According to r²SCAN+rVV10, AlMe3 adsorbed on β-Si3N4(0001) with 6.0 NH2 and 6.0 NH per nm² (molecular adsorbate, areal density 0.67 nm⁻²) has a deformation energy of the surface of 0.38 eV, a deformation energy of the adsorbate of 0.42 eV, an interaction energy of the deformed adsorbate and surface of -2.28 eV and a nonlocal dispersion term of the adsorption energy of -0.31 eV. At the r²SCAN+rVV10 level, NbCl5 adsorbed on α-quartz SiO2(0001) with 9.7 geminal silanols per nm² (coverage 0.70 per nm², intact) shows a deformation energy of the surface of 0.37 eV, a deformation energy of the adsorbate of 0.40 eV, an interaction energy of the deformed adsorbate and surface of -1.72 eV, a nonlocal dispersion term of the adsorption energy of -0.44 eV, a zero-point energy change on adsorption of 0.02 eV and a highest harmonic wavenumber of the adsorbate of 422 cm-1. According to r²SCAN+rVV10, amorphous HfO2 bearing 6.7 OH per nm², with adsorbed CF4 (molecular adsorbate, areal density 0.84 nm⁻²) (remark: one small patch, and a learned potential made the glass) has a deformation energy of the surface of 0.01 eV, a deformation energy of the adsorbate of 0.00 eV, an interaction energy of the deformed adsorbate and surface of -0.40 eV, a nonlocal dispersion term of the adsorption energy of -0.28 eV, a zero-point energy change on adsorption of 0.01 eV and a highest harmonic wavenumber of the adsorbate of 1242 cm-1. According to r²SCAN+rVV10, tBuNH2 adsorbed on amorphous Al2O3 with 7.2 OH per nm² (molecular adsorbate, areal density 0.90 nm⁻²) (remark: one small patch, and a learned potential made the glass; the surface is metastable, as it has a lower form) has a deformation energy of the surface of 0.57 eV, a deformation energy of the adsorbate of 0.05 eV, an interaction energy of the deformed adsorbate and surface of -2.09 eV and a nonlocal dispersion term of the adsorption energy of -0.36 eV. According to r²SCAN+rVV10, SO2 on the Si(100)-(2×1):H surface, one H on every dimer atom (molecular adsorbate, areal density 0.85 nm⁻²) (remark: at best metastable, as a reacted form is lower in r2SCAN+rVV10) has a deformation energy of the surface of 0.01 eV, a deformation energy of the adsorbate of 0.00 eV, an interaction energy of the deformed adsorbate and surface of -0.26 eV, a nonlocal dispersion term of the adsorption energy of -0.16 eV, a zero-point energy change on adsorption of 0.02 eV and a highest harmonic wavenumber of the adsorbate of 1342 cm-1. At the r²SCAN+rVV10 level, GaCl3/Ir(111), clean surface (molecular adsorbate, areal density 0.98 nm⁻²) (remark: at best metastable, as a reacted form is lower in r2SCAN+rVV10) shows a deformation energy of the surface of 0.15 eV, a deformation energy of the adsorbate of 2.05 eV, an interaction energy of the deformed adsorbate and surface of -4.73 eV, a nonlocal dispersion term of the adsorption energy of -0.59 eV, a zero-point energy change on adsorption of 0.02 eV and a highest harmonic wavenumber of the adsorbate of 422 cm-1. At the r²SCAN+rVV10 level, TiN(111) with 1 ML NH on the next N sites and adsorbed SiBr4 (molecular adsorbate, areal density 1.08 nm⁻²) (remark: an idealized termination) shows a deformation energy of the surface of 0.00 eV, a deformation energy of the adsorbate of 0.01 eV, an interaction energy of the deformed adsorbate and surface of -0.50 eV, a nonlocal dispersion term of the adsorption energy of -0.37 eV, a zero-point energy change on adsorption of 0.00 eV and a highest harmonic wavenumber of the adsorbate of 477 cm-1. At the r²SCAN+rVV10 level, Si(nPr)Cl3 adsorbed on bare Ru(0001) (molecular adsorbate, areal density 0.99 nm⁻²) (remark: at best metastable, as a reacted form is lower in r2SCAN+rVV10) shows a deformation energy of the surface of 0.07 eV, a deformation energy of the adsorbate of 0.06 eV, an interaction energy of the deformed adsorbate and surface of -1.22 eV and a nonlocal dispersion term of the adsorption energy of -0.73 eV.